[DFT-r2SCAN] AlAsZr4 in P4/mcc: cell length a = 6.659 angstrom, cell parameter along the c axis = 5.499 angstrom, density ρ = 6.357 g cm⁻³, average nearest-neighbour interatomic distance = 2.811 angstrom, minimum distance between any two atoms = 2.749 angstrom
[DFT (LDA)] CoFe3Mn(100) surface in Imm2, film thickness 6.0 Å (remark: doubtful: it includes the strain energy of another functional's geometry): γ_surf = 3.85 J m-2
[DFT-PBEsol] Pd3Cu2 in P4/mmm, (001) surface, 9.0 Å film: electron work function = 5.25 eV
[DFT-r2SCAN] Al7As6P in R3m, V_As[0] defect (site 4 of 6), 42-atom simulation cell, with respect to the elemental phases: formation energy = 4.59 eV